DFT results

We ran PBEsol+DMFT at 600 K with a fixed double counting, paramagnetic on Fe2B7 (Pbam) and found that its DMFT-calculated electronic gap of the paramagnet is 0.0 eV, its DMFT mass enhancement is 1.52, its Sommerfeld coefficient γ per formula unit from DMFT is 18.7 mJ/(mol K²), its DMFT instantaneous local magnetic moment is 1.74 Bohr magnetons and its long-lived local magnetic moment (DMFT) is 0.40 Bohr magnetons.
When TiVCrC (P4/nmm) (double counting: fixed, bands: r2scan, kelvin: 600) is calculated with r2SCAN+DMFT at 600 K with a fixed double counting, paramagnetic, the DMFT-calculated electronic gap of the paramagnet is 0.0 eV, the DMFT mass enhancement is 1.31, the Sommerfeld coefficient γ per formula unit from DMFT is 14.1 mJ/(mol K²), the largest PM-state long-lived site magnetic moment along one axis calculated with DMFT is 0.48 Bohr magnetons and the largest DMFT instantaneous on-site magnetic moment (z component) is 2.03 Bohr magnetons.
When NbFeSn (F-43m) (j: 0.4, double counting: fixed, bands: pbesol, kelvin: 600) is calculated with PBEsol+DMFT at 600 K with J = 0.4 eV and a fixed double counting, paramagnetic, the DMFT-calculated electronic gap of the paramagnet is 0.0 eV, the DMFT mass enhancement is 1.54, the Sommerfeld coefficient γ per formula unit from DMFT is 19.1 mJ/(mol K²), the largest PM-state long-lived site magnetic moment along one axis calculated with DMFT is 0.57 Bohr magnetons and the largest DMFT instantaneous on-site magnetic moment (z component) is 1.72 Bohr magnetons.
When ZrCo5Rh4 (P4/m) (double counting: fixed, bands: r2scan, kelvin: 600) is calculated with r2SCAN+DMFT at 600 K with a fixed double counting, paramagnetic, the DMFT-calculated electronic gap of the paramagnet is 0.0 eV, the largest PM-state long-lived site magnetic moment along one axis calculated with DMFT is 0.81 Bohr magnetons and the largest DMFT instantaneous on-site magnetic moment (z component) is 1.64 Bohr magnetons.
We ran PBEsol+DMFT at 600 K with a fixed double counting, paramagnetic on Cr2CAs (P63/mmc) (double counting: fixed, bands: pbesol, kelvin: 600) and found that its DMFT-calculated electronic gap of the paramagnet is 0.0 eV, its DMFT mass enhancement is 2.38, its Sommerfeld coefficient γ per formula unit from DMFT is 33.5 mJ/(mol K²), its largest PM-state long-lived site magnetic moment along one axis calculated with DMFT is 1.03 Bohr magnetons and its largest DMFT instantaneous on-site magnetic moment (z component) is 2.20 Bohr magnetons.
We ran PBEsol+DMFT at 600 K with a fixed double counting, paramagnetic on La2FeGe4 (Amm2) (double counting: fixed, kelvin: 600) and found that its DMFT-calculated electronic gap of the paramagnet is 0.0 eV, its DMFT mass enhancement is 1.70, its Sommerfeld coefficient γ per formula unit from DMFT is 31.8 mJ/(mol K²), its largest PM-state long-lived site magnetic moment along one axis calculated with DMFT is 1.00 Bohr magnetons and its largest DMFT instantaneous on-site magnetic moment (z component) is 1.91 Bohr magnetons.
When NiPd3Cu2 (P4/mmm) (u: 7.1, double counting: fixed, bands: r2scan, kelvin: 600) is calculated with r2SCAN+DMFT at 600 K with U = 7.1 eV and a fixed double counting, paramagnetic, the DMFT-calculated electronic gap of the paramagnet is 0.0 eV, the largest PM-state long-lived site magnetic moment along one axis calculated with DMFT is 0.76 Bohr magnetons and the largest DMFT instantaneous on-site magnetic moment (z component) is 1.05 Bohr magnetons.
When Nb2Fe (P-3m1) (double counting: fixed, bands: pbesol, kelvin: 600) is calculated with PBEsol+DMFT at 600 K with a fixed double counting, paramagnetic, the DMFT-calculated electronic gap of the paramagnet is 0.0 eV, the DMFT mass enhancement is 1.53, the Sommerfeld coefficient γ per formula unit from DMFT is 8.1 mJ/(mol K²), the largest PM-state long-lived site magnetic moment along one axis calculated with DMFT is 0.61 Bohr magnetons and the largest DMFT instantaneous on-site magnetic moment (z component) is 1.89 Bohr magnetons.